DFT results

Sb-doped a-Ti0.33Si0.67/Si contact (sample 4, dopant on Si site 2 in plane 2, with 4 Si neighbors)
functional: r2SCAN (VASP, unrelaxed, spin orbit: False)
dopant segregation energy referenced to the bulk: -0.49 eV
electron Schottky barrier shift Δφ_Bn: -0.575 eV

As_Si defect at film site 8 of Si/a-Ti0.62Si0.38 interface sample 1 (coordination environment: 6 Ti, 2 Si)
functional: HSE06 + SOC
dopant segregation energy referenced to the bulk: -0.77 eV
electron Schottky barrier shift Δφ_Bn: -0.064 eV

As_Si defect at film site 3 of Si/a-Y0.33Si0.67 interface sample 4 (coordination environment: 3 Y, 3 Si)
functional: r2SCAN (our DFT code, on VASP's structure, k points: 4)
dopant segregation energy referenced to the bulk: -1.25 eV
electron Schottky barrier shift Δφ_Bn: 0.096 eV

S_Ge defect at film site 2 of Ge/a-Ni0.50Ge0.50 interface sample 3 (coordination environment: 2 Ni, 3 Ge)
functional: r2SCAN (VASP, relaxed, k points: 4)
dopant segregation energy referenced to the bulk: -1.89 eV
electron Schottky barrier shift Δφ_Bn: -0.101 eV
volume increase due to the dopant: -6.34 Å^3

substitutional Ga on Si site 3 (2 Ti and 3 Si neighbors) in layer 1 of the a-Ti0.50Si0.50/Si interface (sample 15)
functional: r2SCAN (our DFT code, on VASP's structure, k points: 4)
dopant segregation energy referenced to the bulk: -0.97 eV
electron Schottky barrier shift Δφ_Bn: 0.085 eV

substitutional In on Si site 3 (1 Ti and 4 Si neighbors) in layer 2 of the a-Ti0.62Si0.38/Si interface (sample 2)
functional: HSE06 + SOC
dopant segregation energy referenced to the bulk: -1.01 eV
electron Schottky barrier shift Δφ_Bn: 0.220 eV

substitutional As on Si site 2 (2 Mo and 3 Si neighbors) in layer 1 of the a-Mo0.33Si0.67/Si interface (sample 1)
functional: HSE06 (VASP, unrelaxed, k points: 2)
dopant segregation energy referenced to the bulk: -0.49 eV
electron Schottky barrier shift Δφ_Bn: -0.078 eV

S_Si defect at film site 9 of Si/a-Ti0.50Si0.50 interface sample 1 (coordination environment: 6 Ti, 3 Si)
functional: HSE06 + SOC
dopant segregation energy referenced to the bulk: -2.52 eV
electron Schottky barrier shift Δφ_Bn: 0.009 eV